When the (110) surface of half-Heusler MgPdSb in F-43m (11.1 Å film) is calculated with PBEsol, the density of states within about 0.2 eV of the Fermi level is 0.385 states/eV per atom. We ran HSE06 on Ca substituting for Sr (4-fold site) in SrHfO3 in Cmcm (1 in 8) and found that its substitution energy is 0.13 eV. We ran PBEsol on the (001) surface of LaTaO4 (lanthanum tantalate) in #88 (t_film = 8.6 Å) and found that its theoretical smallest direct gap is 4.220 eV. When a Cu-on-Ni substitution (Cu_Ni) in W2RuNi in #123 (1 in every 8 substituted) is calculated with MACE-MPA-0 (machine-learned potential), the substitution energy is 0.85 eV.